Simulation summary

The removal of one surface atom as TiCl2(g) on formerly bare TiN(100) after exchanging 5.6 N per nm² for Cl at 3 Cl per N (0.71 nm² supercell) was studied in rev-vdW-DF2//r²SCAN+rVV10 (remark: not checked against measurements; a rebuilt layer, which a real surface needn't reach; an upper bound), where its removal energy at the easiest site found, with any ligands taken from the surface equals 3.07 eV.
an O vacancy with added 2 F near the interface of Al2O3 on Al0.25Ga0.75N(0001) (a-Al2O3/Al0.25Ga0.75N(000-1) N-face, interface 2, 1.1 Å into the a-Al2O3) was studied in HSE06 (remark: one site in one model), where its net spin polarization N↑ − N↓ in charge state 0 equals 0.00 μ_B.
substitutional F at the O site in a-InGaZnO with In:Ga:Zn = 2:2:1 (site: O, original bonds: In 2.10/2.11/2.16/2.65 Å, Fermi level: CBM, reference states: ½F2 and ½O2) was studied in HISS (remark: a learned potential made the glass; not checked against measurements; one site in one model; includes a lasting rearrangement of the glass), where its defect formation energy, q = +1 equals -0.42 eV and its defect formation energy, q = -1 equals -0.18 eV.
Within r2SCAN, Au on Zr's site in monoclinic ZrO2 [P21/c] (in its lowest form at each charge) (remark: not checked against measurements) is found to have a charge-state +1 relaxation volume, Fermi level pinned to the valence band edge of 0.6 Å^3, a relaxation volume for q = +1, EF at the CBM of 0.7 Å^3, a strain derivative of the defect formation energy, dE_f/dε, for biaxial tension in the (001) plane, q = +1, EF at the VBM of 96 meV/% and a slope of defect formation energy vs. tensile strain, uniaxial stress along [100], charge +1, Fermi level at the valence band edge of 17 meV/%.